Computed values

Compound & Space group & System & experiment & Theory & Remark & Result \\
\hline
(110) Ag$_3$Al$_7$ surface & C2/m & 11.5 Å slab & - & PET-OMAD-S (machine-learned potential) & - & surface energy γ 1.00 J m-2 \\
CaMg$_4$Ir & Pmma & v$_{Ir}^{0}$ center, simulation box of 24 atoms & - & PBEsol & - & N(E) within ~0.4 eV of E$_F$ 0.546 states/eV per atom \\
Ba$_2$Zn$_2$Al & C2/m & - & - & PBEsol & - & atomic volume 28.0 Å³ per atom \\
Ba$_2$Ta$_2$O$_7$ & C2/m & v$_{Ta}^{0}$ center, simulation box of 33 atoms & - & DD-RSH-CAM & - & computed largest gap near E$_F$ 6.054 eV; computed electronic gap between occupied and empty levels 6.054 eV; M$_{tot}$ per cell 1 Bohr magnetons; maximum local spin moment 0.426 Bohr magnetons \\
scheelite-type ZrSiO$_4$ & - & Ir$_{Si}$ center, 25% Ir substitution & undoped ZrSiO4 (phase not stated): band gap 6.5 eV (approximate) & DD-r2SCANH & doubtful & computed largest gap near E$_F$ 2.546 eV \\
(110) Cu$_8$Sb surface & I4/mmm & 11.0 Å slab & - & PBEsol & - & surface energy γ 1.87 J m-2 \\
WTiMo2S8 & P3m1 & neutral W-on-Mo antisite (site 2 of 2), 36-atom cell, from the pure elements & - & r2SCAN+D3(BJ) & - & defect formation energy 0.18 eV \\
Cd$_2$SnBr$_6$ & C2/m & isolated sheet, number of layers: 1 & - & optB86b-vdW & - & conduction band minimum below the vacuum level 3.94 eV \\
SmPtSi & I4$_1$md & - & - & HISS & - & computed bandgap energy 0.00 eV \\
AuCu3-type UAl$_3$ & - & Sn$_{Al}$ center, on 1 of 24 sublattice sites & - & PBEsol & not the ground state; doubtful & M$_{tot}$ per cell 17.84 Bohr magnetons \\
BaMgAuGa$_2$ & Imm2 & - & - & r2SCAN+SOC & - & atomic volume 23.5 Å³ per atom \\
CoMgIn3 & Pm-3m & - & - & r2SCAN & - & formation energy from the elements 0.14 eV per atom \\
rhombohedral CsPbF$_3$ & - & - & - & r2SCAN & - & computed largest gap near E$_F$ 3.961 eV; computed electronic gap between occupied and empty levels 3.961 eV \\
MgSnSb2 & I-42d & - & - & SCAN & - & electron band mass 0.05 mₑ \\
Ca2MgO3 & Immm & (001) surface, 9.8 Å film & - & HSEsol & - & E$_{vac}$ − E$_{VBM}$ 4.16 eV \\
CrCo$_5$As & P4/mmm & Ni$_{Co}$ center (12-fold site), on 1 of 20 sublattice sites & - & TM & doubtful: it includes the strain energy of another functional's geometry & substitution energy E$_{sub}$ -0.06 eV \\